Calculations on Ni3PdInBi (P-6m2) with HISS+SOC yield a DOS within ~0.2 eV of E$_{F}$ of 0.419 states/eV per atom.